Computed values

compound & space group & system & functional & remark & result \\
\hline
La3Rh4Ge4 & Immm, No. 71 & structure optimized with r2SCAN, axes chosen so that c > b > a & r²SCAN & - & product ρλ of resistivity and mean free path (constant mean free path, along a) 16.7 ×10⁻¹⁶ Ω m²; product ρλ of resistivity and mean free path (constant mean free path, along b) 20.5 ×10⁻¹⁶ Ω m²; product ρλ of resistivity and mean free path (constant mean free path, along c) 49.2 ×10⁻¹⁶ Ω m²; product ρλ of resistivity and mean free path (constant mean free path, from the conductivity's mean over directions) 23.2 ×10⁻¹⁶ Ω m² \\
LiRh3 & Imm2, No. 44 & - & r²SCAN+SOC & not checked against measurements & product ρλ of resistivity and mean free path (constant mean free path, along a) 4.68 ×10⁻¹⁶ Ω m²; product ρλ of resistivity and mean free path (constant mean free path, along b) 10.3 ×10⁻¹⁶ Ω m²; product ρλ of resistivity and mean free path (constant mean free path, along c) 7.09 ×10⁻¹⁶ Ω m²; product ρλ of resistivity and mean free path (constant mean free path, averaged over directions) 6.64 ×10⁻¹⁶ Ω m² \\